Q: What does PBEsol give for CrIr3Ru2 (space group Amm2)?
A: The electronic DOS in a window of about ±0.4 eV centered on the Fermi energy is 0.779 states/eV per atom and the ΔH_mix relative to CrRu5 (Amm2) and CrIr5 (Amm2) is -88.83 meV per atom.

Q: What does PBEsol give for Ba4PdRh7Cd4 (space group Cm)?
A: The electronic DOS in a window of about ±0.4 eV centered on the Fermi energy is 0.858 states/eV per atom, the frequency of the highest optical mode at Γ in the computed cell is 227.8 cm-1 and the ΔH_mix relative to BaPd2Cd (Pmmn) and BaRh2Cd (Pmmn) is 8.608 meV per atom.

Q: What does r2SCAN+rVV10 give for Sn-site Pb (Pb_Sn) in SnSbAs2 (space group R3m) (substituted fraction x = 1/7)?
A: The electronic DOS in a window of about ±0.4 eV centered on the Fermi energy is 0.394 states/eV per atom.

Q: What does PBEsol give for BaAg2IrF8 (space group P2/m)?
A: The electronic DOS in a window of about ±0.4 eV centered on the Fermi energy is 0.477 states/eV per atom, the spin polarisation near the Fermi level is -37.40 % and the highest spin magnetic moment among all atomic sites is 0.475 μB.

Task: estimate the r2SCAN-L result for Ag-site Au (Au_Ag) (next to 10 Ag) in ScAg5 (space group P4/mmm) (substituted fraction x = 1/20).
Answer: electronic DOS in a window of about ±0.4 eV centered on the Fermi energy 0.447 states/eV per atom

Task: estimate the r2SCAN+rVV10 result for Zr6NiGa2 (space group P-62m).
Answer: electronic DOS in a window of about ±0.4 eV centered on the Fermi energy 0.999 states/eV per atom

Task: estimate the r2SCAN+rVV10 result for Mn substituting for Cu (site 1 of 4) in PdAu2Cu4Sn5 (space group P3m1) (1 in 12).
Answer: electronic DOS in a window of about ±0.4 eV centered on the Fermi energy 0.401 states/eV per atom, spin polarisation near the Fermi level -2.27 % and highest spin magnetic moment among all atomic sites 3.610 μB

Task: estimate the r2SCAN result for a neutral W monovacancy (V_W) in WPd6In (space group P4/mmm) (calculated in a cell of 32 atoms).
Answer: electronic DOS in a window of about ±0.4 eV centered on the Fermi energy 0.395 states/eV per atom

Task: estimate the HSE06 result for In substituting for Sn (12-fold site) in Y2Sn3Sb (space group I41/amd) (1 in 12).
Answer: electronic DOS in a window of about ±0.4 eV centered on the Fermi energy 0.328 states/eV per atom

Q: What does optB88-vdW give for Ge substituting for Ni in LaNiO3 (space group R-3c) (1 in 8)?
A: The electronic DOS in a window of about ±0.4 eV centered on the Fermi energy is 0.296 states/eV per atom.

Task: estimate the LDA result for Sr2RhCoSi2 (space group P-4m2).
Answer: electronic DOS in a window of about ±0.4 eV centered on the Fermi energy 0.561 states/eV per atom

Q: What does HISS give for a neutral Zn antisite on the Al site (Zn_Al) (site 2 of 2) in WZnAl2 (space group I-4m2) (calculated in a cell of 36 atoms)?
A: The electronic DOS in a window of about ±0.4 eV centered on the Fermi energy is 0.168 states/eV per atom.

Task: estimate the r2SCAN result for Zr3NbCo8 (space group R3m).
Answer: electronic DOS in a window of about ±0.4 eV centered on the Fermi energy 1.233 states/eV per atom

Task: estimate the HSE06 result for a neutral O interstitial in Nb2Pd9Zn (space group P4/mmm) (24-atom cell) (remark: doubtful: the average over energy may be far from the value at the Fermi level itself, and can even change the other way).
Answer: electronic DOS in a window of about ±0.4 eV centered on the Fermi energy 0.209 states/eV per atom

Task: estimate the vdW-DF-cx result for CoNiCu2 (space group P3m1).
Answer: electronic DOS in a window of about ±0.4 eV centered on the Fermi energy 0.787 states/eV per atom, spin polarisation near the Fermi level -35.16 % and highest spin magnetic moment among all atomic sites 1.639 μB

Task: estimate the PBEsol result for a neutral B interstitial (B_i) in La3Ag3In (space group P-1) (calculated in a cell of 28 atoms).
Answer: electronic DOS in a window of about ±0.4 eV centered on the Fermi energy 1.004 states/eV per atom